First-principles data

PBEsol run on ordered ZnS0.5Te0.5 [P3m1, No. 156], (11-20) surface, 4.0 Å slab finished: surface energy γ = 0.22 J/m2
SevenNet-0 (machine-learned potential) run on ThCr2Si2-type Pd2LaAs2, (1 0 0) surface, 8.5 Å slab finished: surface energy γ = 0.61 J/m2
PBEsol run on GaBNSb [R3m, No. 160], (11-20) surface, 3.5 Å slab finished: surface energy γ = 0.34 J/m2
PET-OMAD-S (machine-learned potential) run on B2 AuMg [Pm-3m, No. 221], (1 1 0) surface, 11.5 Å slab finished: surface energy γ = 0.88 J/m2
LDA run on NbTaLi2O6 [Amm2, No. 38], (0 1 0) surface, 13.1 Å slab (remark: doubtful: it includes the strain energy of another functional's geometry) finished: surface energy γ = 0.32 J/m2
MACE-MPA-0 (machine-learned potential) run on delta′-Ti2N [I41/amd], (110) surface, 4.4 Å film finished: surface energy γ = 2.46 J/m2
PET-MAD-S 1.6 (machine-learned potential) run on ordered AlP0.2As0.8 [Cm, No. 8], (0 1 0) surface, 6.0 Å slab finished: surface energy γ = 0.91 J/m2
LDA run on SnPbSeTe [R3m, No. 160], (11-20) surface, 6.6 Å slab finished: surface energy γ = 0.51 J/m2
r²SCAN run on rhombohedral In2O3, (0001) surface, 14.8 Å slab finished: surface energy γ = 1.36 J/m2
r²SCAN run on Cd3SSe2 [Imm2], (010) surface, 6.4 Å film (remark: doubtful: it includes the strain energy of another functional's geometry) finished: surface energy γ = 0.40 J/m2
LAK run on Cu4OS [P-43m, No. 215], (1 1 0) surface, 9.6 Å slab (remark: doubtful: it includes the strain energy of another functional's geometry) finished: surface energy γ = 0.82 J/m2
SevenNet-l3i5 (machine-learned potential) run on ilmenite-type SnZnO3, (0001) surface, 9.4 Å slab finished: surface energy γ = 0.33 J/m2
PBE+D3(BJ) run on zinc-blende GaSb [F-43m], (110) surface, 8.8 Å film (remark: doubtful: it includes the strain energy of another functional's geometry) finished: surface energy γ = 0.64 J/m2
r²SCAN run on MgLi2 [Cmcm, No. 63], (1 0 0) surface, 12.2 Å slab finished: surface energy γ = 0.63 J/m2
PBEsol run on Bi2Ca [Cmcm, No. 63], (0 0 1) surface, 6.8 Å slab finished: surface energy γ = 0.71 J/m2
PBEsol run on β-Si3N4, (0001) surface, 5.9 Å slab (remark: doubtful: it includes the strain energy of another functional's geometry) finished: surface energy γ = 2.78 J/m2; vs experimental value: Si3N4 (phase not stated): mean surface energy = 1.8 J/m² (clean powder)